Calculated properties

Formula & Symmetry & Method & Result \\
\hline
Ca2PN3 & Cmce & DFT-r2SCAN & shear modulus 76.7 GPa; tensile modulus 192 GPa; lateral contraction ratio ν 0.25; density 3.38 g/cc; hydrostatic bulk modulus 129 GPa; A$_{U}$ 0.80 \\
Mo$_{3}$S$_{3}$Br & R-3 & DFT-r2SCAN & mean Bader charge on molybdenum atoms 1.02 e; mean Bader charge on sulfur atoms -0.86 e; mean Bader charge on bromine atoms -0.46 e \\
La2IrIn & Cmcm & DFT-r2SCAN & V$_{zz}$(La) -6.78 ×10²¹ V/m²; electric field gradient asymmetry η at the lanthanum nucleus 0.87; absolute value of the nuclear quadrupole coupling constant of lanthanum 33.7 MHz; max. NQR freq. (La) 6.65 MHz; V$_{zz}$(In) -15.8 ×10²¹ V/m²; electric field gradient asymmetry η at the indium nucleus 0.25 \\
HfAlSi & Cmcm & DFT-r2SCAN & density of states at the Fermi level with spin-orbit coupling 0.43 per eV per atom; SOC-corrected cohesive energy 5.27 eV per atom \\
La$_{8}$Ir$_{3}$ & R-3 & DFT-r2SCAN & NN La–Ir separation 2.88 angstrom \\
Pt3AuB & R-3m & DFT-r2SCAN & density of electronic states at ε$_{F}$ 0.32 per eV per atom \\
Nb8N & P42/mnm & DFT-r2SCAN & Nb 4d partial density of states at the Fermi level per eV per Nb atom 0.80; N 2p partial density of states at the Fermi level per eV per N atom 0.065 \\
Sr$_{2}$RhCu & Amm2 & DFT-r2SCAN & Sr 4d partial density of states at the Fermi level per eV per Sr atom 0.28; Rh 4d partial density of states at the Fermi level per eV per Rh atom 0.39; Cu 3d partial density of states at the Fermi level per eV per Cu atom 0.11 \\